{"formula": "ordered Cd0.2Zn0.8S", "sg": "I-4m2", "xc": "PBEsol", "remark": "doubtful: it includes the strain energy of another functional's geometry", "enthalpy of formation [eV per atom]": -0.77}
{"formula": "ordered Sn0.5Ge0.25Si0.25", "sg": "P-4m2", "case": "biaxially strained by -0.5% in the (001) plane", "xc": "PET-OMat-S (machine-learned potential)", "strain energy per atom [meV/atom]": 0.374, "avg. in-plane stress (+ = tension) [GPa]": -0.416}
{"formula": "Fe3IrNi2B6", "sg": "Amm2", "xc": "MACE-MPA-0 (machine-learned potential)", "V/N [Å³/atom]": 8.3}
{"formula": "Cu6TaNbTe8", "sg": "P-42m", "xc": "PBEsol", "reciprocal of the direction-averaged inverse hole effective mass [m0]": 0.378}
{"formula": "K2Fe2Ge2O7", "sg": "Cm", "xc": "PBE+U", "V/N [Å³/atom]": 13.2}
{"formula": "CdHgS2", "sg": "P3m1", "case": "+1% uniaxial strain along [11-20]", "xc": "Stillinger-Weber (force field)", "strain energy per atom [meV/atom]": 0.662, "longitudinal stress in uniaxial tension (+) or compression (−) [GPa]": 0.851}
{"formula": "ordered Mo0.5W0.5N", "sg": "P-3m1", "case": "under uniaxial strain of -2.4% in the [0001] direction", "xc": "PBE", "mean ε_trans [%]": 0.728}
{"formula": "RuNi6Al", "sg": "P4/mmm", "case": "under uniaxial strain of +0.8% in the [110] direction", "xc": "PBE", "unit cell dimension a [Å]": 5.075, "c [Å]": 3.602, "crystallographic density Dx [g/cm³]": 8.596, "avg. NN distance rNN [Å]": 2.534, "shortest Ni nearest-neighbour distance [Å]": 2.533, "distance from nickel to the furthest atom in its first coordination sphere [Å]": 2.554}
{"formula": "Ba2ZrPbO6", "sg": "P4/mmm", "case": "biaxially strained by +3% in the (001) plane", "xc": "LAK", "calculated E_gap [eV]": 0.36}
{"formula": "NbMo2CrN4", "sg": "P-3m1", "xc": "MACE-MPA-0 (machine-learned potential)", "K0 [GPa]": 385}
{"formula": "rock-salt CaO", "case": "+3% equibiaxial strain in (001), other strain components zero", "xc": "PBEsol+D4", "strain energy per atom [meV/atom]": 19.75, "avg. in-plane stress (+ = tension) [GPa]": 7.231}
{"formula": "Ba2ZrNbO6", "sg": "Fm-3m", "xc": "SCAN", "electronic density of states near the Fermi level (within about 0.2 eV) [states/eV per atom]": 0.228}